First-principles data

According to r²SCAN, TlAg2GaS4 (I-4) has an avg. Bader vol. (Tl) of 23.9 Å^3, an avg. Bader vol. (Ag) of 22.5 Å^3, an avg. Bader vol. (Ga) of 12.8 Å^3 and an avg. Bader vol. (S) of 26.8 Å^3. According to r2SCAN with spin–orbit coupling, zircon-type LuAsO4 has an energy separation of the spin-split valence bands of 0.00 meV, a spin-splitting parameter α of the valence band of 0.00 eV Å, a SOC-induced conduction-band spin splitting of 0.00 meV and a SOC-induced spin-splitting parameter α (conduction band) of 0.00 eV Å. According to r²SCAN, Al1 Rh1 Ru1 Si1 (F-43m) has a volume-normalised absorption cross-section of a small spherical particle in water over 400–700 nm of 13 μm²/μm³ and a volume-normalised absorption cross-section of a small spherical particle in water over 700–1350 nm of 6.1 μm²/μm³. According to r²SCAN, Mg1 Ni1 Si1 (Pnma) has an electric field gradient V_zz at Mg of -0.91 ×10²¹ V/m², a Mg quadrupolar asymmetry parameter η_Q of 0.57, a magnitude of the Mg quadrupole coupling constant of 4.38 MHz, a maximum magnesium nuclear quadrupole resonance (NQR) frequency of 1.24 MHz, an electric field gradient V_zz at Ni of 2.91 ×10²¹ V/m² and a Ni quadrupolar asymmetry parameter η_Q of 0.79. According to r²SCAN, Ti4GaAl5 (P4/m) has an average interband contribution to Im(ε) in the 800–2500 nm range of 36. At the r2SCAN+U level, Mo1 Nb1 O6 Sn1 (P42nm) shows a mean combined spin moment of each Mo atom and the polarization it induces of 3 μ_B. At the r²SCAN level, Ir1 Y1 Zn2 (Pnma) shows a CIE L* of 75, an a* value of 0.00, a CIELAB b* of -2 and a CIELAB chroma C* of 2. At the r²SCAN level, Hf1 Ir4 Y3 (P4/mmm) shows a reflection dip wavelength λ_dip of 420 nm and a reflectance at the dip of 34 %.